DFT results

Within r²SCAN+rVV10//rev-vdW-DF2, the reaction Ru(CH2CHCHCH2)(PhEt)* → Ru(CH2CHCHCH)(PhEt)* + H* on Ru(0001) precovered with 7.5 O per nm² (1.59 nm² cell, PhEt: ethylbenzene) (remark: the same calculation in rev-vdW-DF2 missed its lab check on clean surfaces' barriers; an adsorbate's ring lies on the surface, and has nearly left its metal; an adsorbed state may be short-lived; the barrier may be far too high, as the path may not begin at the reactant's lowest pose) is found to have an activation energy from the adsorbed reactant of 0.83 eV.